When BaPbHf2O6 (space group Pmm2) is calculated with DFT (r2SCAN), the unit cell dimension a is 4.149 angstrom, the unit cell dimension b is 8.289 angstrom, the c-axis length is 4.161 angstrom, the density is 9.255 g/cm³ and the average nearest-neighbor distance ⟨d_NN⟩ is 2.185 angstrom.

When Co4GeSi3 (space group R3) (+1.5% shear strain between [0001] and [11-20]) is calculated with DFT-PBEsol, the E_strain is 0.883 meV atom⁻¹ and the shearing stress (τ) is 1.732 GPa.